Calculated properties

formula & symmetry & system & functional & remark & formation enthalpy [eV] \\
\hline
ordered W0.25Mo0.75Ru3 & P-6m2 & neutral W on the Ru site (next to 2 Mo, 8 Ru and 2 W), relative to the pure elements, supercell of 48 atoms & r²SCAN+D3(BJ)-ATM+SOC & doubtful: it includes the strain energy of another functional's geometry & 0.55 \\
HgZn2SSe2 & Pm & neutral O interstitial, 24-atom cell, from the pure elements & SevenNet-0 (machine-learned potential) & - & 0.20 \\
D019 WIr3 & P63/mmc & neutral W vacancy, 24-atom cell, Ir-rich & PET-MAD-S 1.6 (machine-learned potential) & - & 1.67 \\
Pb4Se3Te & C2/m & neutral Te-on-Pb antisite (site 1 of 5), 32-atom cell, from the pure elements & r²SCAN & - & 2.20 \\
Al8N7P & Cm & neutral N vacancy (site 1 of 7), relative to the pure elements, supercell of 32 atoms & TM & doubtful: it includes the strain energy of another functional's geometry & 5.10 \\
In2Al5P3Sb4 & Cm & neutral Sb vacancy (site 2 of 4), 42-atom cell, from the pure elements & r²SCAN & - & 3.71 \\
CoAl3 & Cmcm & neutral Al-on-Co antisite, 24-atom cell, Al-rich & WC & doubtful: it includes the strain energy of another functional's geometry & 0.92 \\
GaAl6P4As3 & R3m & neutral H interstitial, relative to the pure elements, supercell of 42 atoms & LDA & doubtful: it includes the strain energy of another functional's geometry & 1.41 \\
SrCaSi & F-43m & neutral Sr vacancy, relative to the pure elements, supercell of 24 atoms & LDA & doubtful: it includes the strain energy of another functional's geometry & 3.09 \\
Ti6C2NO3 & C2/m & neutral C vacancy, relative to the pure elements, supercell of 36 atoms & r²SCAN & - & 2.77 \\
Zr2Rh2In & P4/mbm & neutral In on the Rh site, relative to the pure elements, supercell of 30 atoms & PET-OMAD-S (machine-learned potential) & - & 1.28 \\
La5PdCu2 & Fmmm & neutral Cu on the Pd site, relative to the pure elements, supercell of 32 atoms & r²SCAN & - & 1.45 \\